Simulation summary

Crystal	Space group	Theory	Remark	Formation energy referenced to the P42/mnm phases of HfNi4As2 and HfNi4P2 [meV/atom]
orthorhombic HfNi4AsP	Cmmm, #65	DFT (LDA)	doubtful: it includes the strain energy of another functional's geometry	4.779
orthorhombic Hf2Ni8AsP3	Amm2, #38	revTPSS	doubtful: it includes the strain energy of another functional's geometry	3.388